First-principles data

| formula | case | functional | remark | initial-state Bader charge of O (no core hole) [e] | Bader charge on core-ionised O, counting the hole's positive charge [e] |
|---|---|---|---|---|---|
| (101)-oriented α-cristobalite SiO2 with a single-silanol surface concentration of 4.9 × 10¹⁴ cm⁻² | surface O atom (bonded to Si, and to In of the adsorbate; 0.5 Å below the adsorbate-free surface's top heavy atom) beside the adsorbed product of the step In-O-H* + Hf(NMe2)4 → In-O-Hf(NMe2)3* + HNMe2 (earlier: InMe3 binds at O-H and loses Me as CH4, then H2O replaces the grafted group's Me with OH, releasing CH4 (twice)), adsorption density 0.61 nm⁻² | r2SCAN on r2SCAN+rVV10 geometries | the product may have lower forms | -1.48 | -0.84 |